compound & space group & system & theory & remark & mean electron mass [m_e] \\
\hline
MgAg2SiS4 & I-4 & - & r2SCAN & - & 0.25 \\
Te2O2I7F & P1 & - & rVV10 & doubtful & 0.66 \\
Tl3VSeS3 & R3m & - & PBEsol & doubtful & 1.17 \\
magnesium cyanamide (MgCN2) & R-3m & external pressure of 12 GPa & LDA & - & 0.91 \\
K2PbGeBr6 & R3 & - & PBEsol+D3 & - & 0.81 \\
Sr2MgBi2 & Cmc21 & - & r2SCAN & - & 0.09 \\
Na2AlI3 & Immm & - & r2SCAN & doubtful & 0.32 \\
InSc2Al2N5 & Imm2 & - & r2SCAN & - & 0.78 \\
Ca2H2O2ClBr & P3m1 & - & r2SCAN & - & 0.40 \\
Sr4ZnO5 & I4/mmm & - & PBEsol+D3(BJ) & - & 0.42 \\
CsRb3AuICl2 & Pm & - & PBEsol & doubtful & 0.79 \\
Ca2La2O2S3 & C2/m & - & PBEsol & doubtful: it relaxed to a cell whose proportions differ from the given one's by over 8% & 1.02 \\